Simulation summary

| crystal | space group | case | functional | calculated smallest direct gap [eV] |
|---|---|---|---|---|
| NbTaLiAgO6 | R3 | +2% uniaxial strain along [0001], other dimensions held | PBE0@PBE | 5.099 |
| Na3As | P63/mmc | - | DFT-HSE06 | 0.762 |
| ordered Mg0.4Hg0.6O | Imm2 | - | DFT (LDA) | 0.229 |
| K2NiF4-type Ca2GeO4 | I4/mmm | at 15 GPa | HSE03 | 6.299 |